| Compound | Space group | Case | Functional | Remark | Result | lab value |
|---|---|---|---|---|---|---|
| MgRuNiAl(110) surface | F-43m, cubic | slab thickness = 8.4 Å | HSE | - | theoretical electronic band gap 0.00 eV | - |
| Mg4Zn3O7 | R3, rhombohedral | neutral O vacancy (site 1 of 3), 28-atom supercell | r²SCAN | - | mean radial shift ⟨Δr⟩ of the defect's first neighbours (negative if inward) -0.045 Å; maximum change in position of a host atom 0.347 Å | - |
| Nb2WMo | F-43m, cubic | - | GGA-PBEsol | - | N(E) within ~0.4 eV of EF 0.640 states/eV per atom | - |
| MgZn2F6 | P-31m, trigonal | - | SevenNet-0 (machine-learned potential) | - | bulk modulus K 92 GPa | - |
| Ca5MgS6(010) surface | C2/m, monoclinic | slab thickness = 5.9 Å | r²SCAN | - | conduction band minimum below the vacuum level 2.13 eV | - |
| Sc4AsTe4 | C2/m, monoclinic | - | PET-OMat-S (machine-learned potential) | without LO-TO splitting | highest phonon wavenumber at q = 0 (without LO–TO splitting) 240 cm^-1 | - |
| Zr3C2 | R-3m | neutral H interstitial, 35-atom cell | HSE | - | N(E) within ~0.4 eV of EF 0.399 states/eV per atom | - |
| Al5PAsSb3(100) surface | Imm2, orthorhombic | slab thickness = 8.4 Å | GGA-PBEsol | - | ionization energy 4.85 eV | - |
| Ga2AlP2Sb(100) surface | Imm2, orthorhombic | slab thickness = 8.0 Å | r²SCAN | - | theoretical electronic band gap 1.41 eV | - |
| LaAuInGa2 | - | (100) film, about 9 Å thick ({100} on the underlying tetragonal axes), with Al for the outermost Ga | MS-B86bl | - | N(E) within ~0.2 eV of EF 0.649 states/eV per atom | - |
| Sn2SiGe3(100) surface | I-4m2, tetragonal | hydrogen-terminated film, 6.3 Å thick | r²SCAN | - | ionization energy 4.63 eV | - |
| BaSbGaS4 | P21/m, monoclinic | neutral S vacancy (site 2 of 3), 28-atom cell, chemical potentials of the pure elements | N12 | doubtful: it includes the strain energy of another functional's geometry | defect formation enthalpy ΔHf 1.70 eV | - |
| Mg3Pd2Ag3(10-10) surface | P-62m, hexagonal | slab thickness = 6.3 Å | r²SCAN | - | γ_surf 1.26 J m⁻² | - |
| Ba2CN2I2 | C2/m, monoclinic | - | HSE | - | cell volume per atom 30.5 Å³/atom | - |
| Hf3TaS2Se6 | P2/m, monoclinic | atomically thin sheet, 1L | rVV10 | - | formation energy from the elements -1.12 eV/atom | - |
| WMn4Ru | F-43m, cubic | Mo-for-W substitution, 1-in-4 replacement | GGA-PBEsol | - | energy of substitution 0.05 eV | - |
| CaSi3 | I4/mmm, tetragonal | Mg-for-Ca substitution (17-fold site), 1-in-16 replacement | PET-OMAD-S (machine-learned potential) | - | energy of substitution 1.69 eV | - |
| Nb6Si3S3TeSe2 | P31m | - | rev-vdW-DF2 | - | cell volume per atom 20.1 Å³/atom | - |
| Pd3In | Pm-3m, cubic | Sn-for-In substitution, 1-in-8 replacement | TM | - | N(E) within ~0.4 eV of EF 0.735 states/eV per atom | - |
| LiCaBi(100) surface | Pnma, orthorhombic | slab thickness = 11.5 Å | HSE12s | - | theoretical min. direct gap 0.884 eV | - |
| W5As4(110) surface | I4/m, tetragonal | slab thickness = 20.3 Å | r2SCAN+SOC | doubtful: it includes the strain energy of another functional's geometry | γ_surf 1.04 J m⁻² | - |
| stishovite (silica) | P42/mnm, tetragonal | (100) facet, slab thickness = 8.4 Å | GGA-PBEsol | - | ionization energy 8.66 eV | SiO2 (amorphous): ionisation energy 9.4 eV |
| LaCu2SnSb(110) surface | P4/nmm, tetragonal | slab thickness = 4.4 Å | GGA-PBEsol | doubtful: the cells may differ in a second way, such as a distortion that only some of them made, so their differences needn't come from the stated change | γ_surf 0.93 J m⁻² | - |
| Zr3In | I4/mmm | neutral In-on-Zr antisite (site 1 of 2), 36-atom cell, Zr-rich | BEEF-vdW | doubtful: it includes the strain energy of another functional's geometry | defect formation enthalpy ΔHf 0.85 eV | - |
| L12 PdCu3 | Pm-3m, cubic | Fe-for-Cu substitution, 1-in-24 replacement | PET-OMat-S (machine-learned potential) | - | energy of substitution 0.46 eV | - |
| Ti2WMoC3 | P1, triclinic | Nb-for-Mo substitution, 1-in-4 replacement | HSE | - | N(E) within ~0.4 eV of EF 0.284 states/eV per atom | - |
| La5Ga4Al | P4/mmm | (101) surface, 7.3 Å film | r2SCAN+SOC | doubtful: it includes the strain energy of another functional's geometry | γ_surf 1.03 J m⁻² | - |
| Fr2PdBr6 | Fm-3m, cubic | Co-for-Pd substitution, 1-in-4 replacement | HSE | doubtful | largest atomic spin magnetic moment 0.124 μ_B | - |
| Sn2S3Te | P3m1 | Bi substituting for Te, 1 in 4 | r2SCAN+rVV10 | doubtful: it includes the strain energy of another functional's geometry | energy of substitution 0.18 eV | - |
| Ta3W13 | Amm2, orthorhombic | - | SG4 | doubtful: it includes the strain energy of another functional's geometry | formation energy from the elements -0.06 eV/atom | - |
| Al2In4N5As | Cm, monoclinic | - | MACE-MPA-0 (machine-learned potential) | - | bulk modulus K 119 GPa | - |
| Si2GeN4 | P21/m, monoclinic | neutral Si vacancy (site 2 of 2), 28-atom supercell | r²SCAN | - | mean radial shift ⟨Δr⟩ of the defect's first neighbours (negative if inward) 0.125 Å; maximum change in position of a host atom 0.165 Å | - |